Crystal  Space group  System  Theory  Remark  Formation energy E_f [eV]
monoclinic Pd3Au8  C2/m  neutral palladium vacancy defect (next to 11 Au and 1 Pd), Au-rich limit, 33-atom supercell  r2SCAN+D3(BJ)-ATM  doubtful: it includes the strain energy of another functional's geometry  0.6
Sr2Ir4AlGe3  P-4m2  neutral Ge vacancy (4-fold site), 30-atom cell, from the pure elements  TM  doubtful: it includes the strain energy of another functional's geometry  3.1
Hf4ZnInN2  P-6m2  neutral Hf vacancy (site 2 of 2), 32-atom cell, from the pure elements  r2SCAN+SOC  doubtful: it includes the strain energy of another functional's geometry  3.3
rhombohedral B5SbAs4  R3m  neutral arsenic vacancy defect (site 2 of 4), 30-atom supercell, referenced to the pure elements  DFT-PBEsol  -  5.8
orthorhombic Ta2W3Mo3  Pmm2  neutral oxygen interstitial, 32-atom supercell, referenced to the pure elements  DFT-PBEsol  -  -0.7
orthorhombic TiW2MoAl12  Pmm2  neutral oxygen interstitial, 32-atom supercell, referenced to the pure elements  SOGGA  doubtful: it includes the strain energy of another functional's geometry  -1.5
monoclinic In2Al2N3P  Pm  neutral nitrogen vacancy defect (site 1 of 3), 32-atom supercell, referenced to the pure elements  DFT (r2SCAN)  -  1.4
rhombohedral BaAgZn2  R3m  neutral zinc vacancy defect (site 1 of 2), 32-atom supercell, referenced to the pure elements  SevenNet-l3i5 (machine-learned potential)  -  0.7
orthorhombic Ni2InSn  Pmm2  neutral tin vacancy defect (site 3 of 3), 24-atom supercell, referenced to the pure elements  hybrid DFT (HSE06)  doubtful: it includes the strain energy of another functional's geometry  1.9
tetragonal YbSi3  I4/mmm  neutral boron interstitial, Yb-rich limit, 64-atom supercell  SG4  doubtful: it includes the strain energy of another functional's geometry  1.7
orthorhombic ZrSi2C3  Pmm2  neutral carbon antisite on the silicon site (site 3 of 3), 24-atom supercell, referenced to the pure elements  DFT (r2SCAN)  -  5.3
trigonal Hf3PtSe8  P-3m1  neutral selenium vacancy defect (site 4 of 4), 36-atom supercell, referenced to the pure elements  BEEF-vdW  doubtful: it includes the strain energy of another functional's geometry  3.5
orthorhombic KMgAgSe2  Cmme  neutral potassium antisite on the silver site, 30-atom supercell, referenced to the pure elements  rSCAN  doubtful: it includes the strain energy of another functional's geometry  -1.2
tetragonal Y2Pt4InGa3  P-4m2  neutral yttrium antisite on the gallium site (8-fold site), 30-atom supercell, referenced to the pure elements  hybrid DFT (HSE06)  doubtful: it includes the strain energy of another functional's geometry  0.2
CdHg3Se2Te2  R3m  neutral Hg vacancy (next to 1 Se and 3 Te), 32-atom cell, from the pure elements  MS-PBEl  doubtful: it includes the strain energy of another functional's geometry  1.3
monoclinic TiPt2S3Se3  Cm  neutral selenium antisite on the platinum site (next to 3 S and 3 Se), 27-atom supercell, referenced to the pure elements  optB88-vdW  doubtful: it includes the strain energy of another functional's geometry  1.8
tetragonal Ni3Cu  I4/mmm  neutral boron interstitial, Ni-rich limit, 32-atom supercell  DFT (r2SCAN)  -  -0.2
SnSi5CGe5  Pmm2  neutral C-on-Sn antisite, 48-atom cell, from the pure elements  hybrid DFT (HSE06)  doubtful: it includes the strain energy of another functional's geometry  1.4
monoclinic SnGe7Se3Te5  Pm  neutral germanium vacancy defect (site 1 of 7), 32-atom supercell, referenced to the pure elements  DFT (r2SCAN)  -  0.0
orthorhombic Ca2PtAu  Amm2  neutral calcium vacancy defect (next to 3 Au and 4 Pt), 24-atom supercell, referenced to the pure elements  GAM  doubtful: it includes the strain energy of another functional's geometry  2.0
cubic NaLuPd6O8  Pm-3  neutral oxygen self-interstitial, 32-atom supercell, referenced to the pure elements  mBEEF  doubtful: it includes the strain energy of another functional's geometry  2.5
orthorhombic Al3PAsSb  C222  neutral antimony vacancy defect (site 2 of 2), 72-atom supercell, referenced to the pure elements  r2SCAN+rVV10  doubtful: it includes the strain energy of another functional's geometry  2.5
In3Se2S  C2/m  neutral Se-on-S antisite, 36-atom cell, from the pure elements  rVV10  -  0.3
hexagonal La3CrAlS7  P63  neutral sulfur vacancy defect (site 2 of 3), 24-atom supercell, referenced to the pure elements  MACE-MPA-0 (machine-learned potential)  -  3.4
monoclinic Ag7Cu2  C2/m  neutral copper antisite on the silver site (site 2 of 4), Cu-rich limit, 27-atom supercell  DFT-PBEsol  -  0.3
monoclinic SnSi6  Cm  neutral silicon vacancy defect (site 1 of 12), Sn-rich limit, 42-atom supercell  DFT (r2SCAN)  doubtful: it includes the strain energy of another functional's geometry  1.2
monoclinic CaPd6In6  C2/m  neutral calcium antisite on the indium site (6-fold site), 26-atom supercell, referenced to the pure elements  r2SCAN+D3(BJ)+SOC  doubtful: it includes the strain energy of another functional's geometry  0.1
In2Al3P5  Cm  neutral P vacancy (site 3 of 5), 30-atom cell, from the pure elements  DFT (r2SCAN)  -  3.0
BaO2F  R3m  neutral O vacancy (5-fold site), 32-atom cell, from the pure elements  DFT (r2SCAN)  -  0.9
tetragonal Cs2BrClF2  I4mm  neutral chlorine antisite on the bromine site, 30-atom supercell, referenced to the pure elements  DFT (r2SCAN)  -  0.1
rhombohedral MgZn6Te7  R3m  neutral zinc vacancy defect (site 6 of 6), 42-atom supercell, referenced to the pure elements  vdW-DF-cx  doubtful: it includes the strain energy of another functional's geometry  1.9
TiSnPtS6  Cm  neutral Pt interstitial, 27-atom cell, from the pure elements  hybrid DFT (HSE06)  doubtful: it includes the strain energy of another functional's geometry  1.4